- polar o-phase (Pca21) ZrO2 containing uncompensated O vacancies at a site concentration of 1.56%, (001) film at 0% biaxial strain, Zr32O63 cell: PBEsol (remark: not checked against measurements) lattice constant a 5.255 Å, unit-cell edge b 5.051 Å, c-axis lattice constant 5.061 Å
- the Σ53 (6-41)[11-2] symmetric tilt grain boundary in fcc Cu: r2SCAN (remark: not checked against measurements; the work of separation may be too high; may not be converged; may depend on the cell's size) separation energy 3.10 J m⁻²
- WRh3 in P63/mmc, averaged over orientations, single crystal with fully diffuse surfaces: r²SCAN + a Boltzmann size-effect model (remark: not checked against measurements; its bulk resistivity comes from a calculation that missed its lab check) ρ(295 K) of a square wire, w = h = 5 nm 44.9 uOhm cm, ρ(295 K) of a square wire, w = h = 10 nm 33.3 uOhm cm, ρ(295 K) of a square wire, w = h = 20 nm 27.3 uOhm cm, ρ(295 K) of a square wire, w = h = 50 nm 23.7 uOhm cm
- o-HfO2 (Pca2₁, polar), (001) film at +3% biaxial strain, single domain, axis 1 the long one and 3 along the polarization as counted from fluorite: LDA (remark: not checked against measurements) C11 255 GPa, C22 375 GPa, C33 347 GPa, C23 109 GPa, C13 75 GPa, C12 70 GPa
- N atom in an interstitial site at the Σ11 (113) symmetric tilt grain boundary with tilt axis [1-10] in fluorite NiSi2, most stable site, one solute atom per 0.72 nm²: r2SCAN shortest N-Si distance from the solute 1.77 Å, shortest N-Ni distance from the solute 2.16 Å, N solute charge from Bader analysis -2.25 e, Voronoi polyhedral volume of the N solute atom 11.2 Å³
- ZnO (hexagonal, P63mc) with 2.78% Hf occupancy on the Zn site (1.2×10²¹ cm⁻³), periodic array of neutral dopants, at the undoped r2SCAN lattice, no spin-orbit coupling: HSE06 on r²SCAN geometries (remark: not checked against measurements) height of the Fermi level above the conduction band bottom in the undoped crystal with the same free-electron density and a uniform neutralising background 1.751 eV
- reaction Rh(acac)* → Rh* + acac* on Rh(111), acac: acetylacetonate: harmonic transition-state theory on r²SCAN+rVV10//rev-vdW-DF2 (remark: the same calculation in rev-vdW-DF2 missed its lab check on barriers; the saddle has no imaginary mode on a rigid slab; the slab's lower magnetic state isn't used) log10 kf(200 °C) in s⁻¹ 7.6, log10 kf(300 °C) in s⁻¹ 8.4, log10 kf(400 °C) in s⁻¹ 8.9, log₁₀(k_−1/s⁻¹), reverse step, per site with θ = 1 for each reacting adsorbate, T = 300 °C 10.1
- bare TiN(100), reaction Ru(dmbd)(CO)3 → Ru(dmbd)(CO)2* + CO* (Ru(dmbd)(CO)3 = tricarbonyl(2,3-dimethylbutadiene)ruthenium), 1.16 nm² cell: rev-vdW-DF2//r²SCAN+rVV10 (remark: r2SCAN+rVV10 missed its lab check on barriers) activation barrier relative to the adsorbed state 0.70 eV, ETS relative to the separated reactants -0.56 eV